Computed values

compound	space group	system	functional	remark	result
Al4TeSeS2	P3m1	P replacing S (PS) (site 1 of 2), substitution level 1/8	PBE+D4	doubtful	M_tot per cell 0.312 μ_B; largest local spin magnetic moment μ_spin 0.140 μ_B
Zn2GeSiN4	Pc	neutral N-site vacancy (VN) (site 2 of 4), 32-atom simulation cell	PBEsol+D3(BJ)	-	M_tot per cell 1 μ_B; largest local spin magnetic moment μ_spin 0.069 μ_B
ZnSiO3	Imm2	neutral Zn antisite on the Si site (ZnSi) (site 2 of 2), 30-atom simulation cell	AM05	doubtful: the moment doesn't fit the electron count, so bands are partly filled on this k-mesh	M_tot per cell 1.499 μ_B; largest local spin magnetic moment μ_spin 0.141 μ_B
WMoSe4	P-3m1	neutral Mo-site vacancy (VMo), 36-atom simulation cell	PBE+D3(BJ)	doubtful	M_tot per cell 0.214 μ_B; largest local spin magnetic moment μ_spin 0.024 μ_B
Sc3AlN4	R-3m	Hg substituting for Al, 1 in 4	PBEsol	doubtful: the moment doesn't fit the electron count, so bands are partly filled on this k-mesh	M_tot per cell 0.640 μ_B; largest local spin magnetic moment μ_spin 0.086 μ_B
Ga2AlP3	P3m1	neutral Cu interstitial (Cu_i), 24-atom simulation cell	SCAN	doubtful: the moment doesn't fit the electron count, so bands are partly filled on this k-mesh	M_tot per cell 0.772 μ_B; largest local spin magnetic moment μ_spin 0.092 μ_B
W2SSe3	P3m1	Br substituting for S, 1 in 4	PBE	doubtful	M_tot per cell 0.048 μ_B; largest local spin magnetic moment μ_spin 0.014 μ_B
defect chalcopyrite CdGa2Te4	I-4	neutral Te antisite on the Ga site (TeGa) (site 2 of 2), 35-atom simulation cell	HSE06	-	M_tot per cell 1 μ_B; largest local spin magnetic moment μ_spin 0.215 μ_B
HfZrO4	P21	Sc replacing Zr (ScZr), substitution level 1/4	PBEsol	doubtful	M_tot per cell 0.218 μ_B; largest local spin magnetic moment μ_spin 0.031 μ_B
MgCdTe2	R3m	V substituting for Cd, under +0.75% of biaxial strain in the (0001) plane ({111} on the underlying cubic axes), 25% V	WC	-	M_tot per cell 3 μ_B; largest local spin magnetic moment μ_spin 2.431 μ_B
LaYTa2O8	P2	neutral Y antisite on the Ta site (YTa) (site 2 of 2), 24-atom simulation cell	PBEsol	doubtful	M_tot per cell 1.946 μ_B; largest local spin magnetic moment μ_spin 0.348 μ_B
Ge5SiN8	I-4	neutral N vacancy (next to 2 Ge and 1 Si), 28-atom cell	PBEsol	doubtful: the moment doesn't fit the electron count, so bands are partly filled on this k-mesh	M_tot per cell 0.567 μ_B; largest local spin magnetic moment μ_spin 0.079 μ_B
As2Si3O9	P63/m	neutral As vacancy, 28-atom cell	r2SCAN	-	M_tot per cell 3 μ_B; largest local spin magnetic moment μ_spin 0.795 μ_B
MoRu4	P-6m2	Co replacing Ru (CoRu) (site 3 of 5), doped with 12.5% cobalt	PBEsol	doubtful	M_tot per cell 1.083 μ_B
ZrTi3O8	Cmmm	neutral Zr-site vacancy (VZr), 48-atom simulation cell	r2SCAN	doubtful	M_tot per cell 4 μ_B
Mo2SSe3	P3m1	Sb replacing Se (SbSe) (site 2 of 3), substitution level 1/12	PBE+D3(BJ)	doubtful	M_tot per cell 0.269 μ_B; largest local spin magnetic moment μ_spin 0.041 μ_B